According to r²SCAN+rVV10, tetragonal (P42/nmc) Hf0.5Zr0.5O2 with Mg on 3.12% of the cation sites, compensating vacancies on 1.56% of the O sites and uncompensated vacancies on 1.56% of the O sites (stress-free, one quasi-random Zr16Hf15MgO62 cell) has an effective coordination number of O of 3.3 and a mean bond length of O of 2.141 Å. At the r²SCAN+rVV10 level, Hf0.5Zr0.5O2 (polar orthorhombic Pca2₁) doped with Ba on 6.25% of the cation sublattice and charge-balanced by vacancies on 3.12% of O sites (film orientation (001), 0% biaxial strain, Hf15Zr15Ba2O62 simulation cell, one quasi-random structure) shows an effective coordination number of O of 3.2 and a mean bond length of O of 2.133 Å. At the r²SCAN+rVV10 level, Hf0.5Zr0.5O2 (polar orthorhombic Pca2₁) doped with La on 12.5% of the cation sublattice and charge-balanced by vacancies on 3.12% of O sites (in-plane lattice fixed to the polar phase's (111) plane at +2% biaxial strain, most stable orientation of this phase, one Hf14Zr14La4O62 special quasirandom structure) (remark: the best-oriented polar phase is strongly distorted) shows an effective coordination number of O of 3.2 and a mean bond length of O of 2.153 Å. According to r²SCAN+rVV10, HfO2 (polar orthorhombic, No. 29) doped with Ca and Ta on 6.25% and 12.5% of the cation sites respectively (zero external stress, random alloy modelled by one Hf26Ta4Ca2O64 SQS) has an effective coordination number of O of 3.3 and a mean bond length of O of 2.118 Å. According to r²SCAN+rVV10, tetragonal (P42/nmc) ZrO2 co-doped with La on 6.25% and Sc on 6.25% of the cation sites, with compensating vacancies on 3.12% of the O sites (zero external stress, random alloy modelled by one Zr28La2Sc2O62 SQS) (remark: the tetragonal cell is distorted, and is tetragonal only on average) has an effective coordination number of O of 3.4 and a mean bond length of O of 2.157 Å.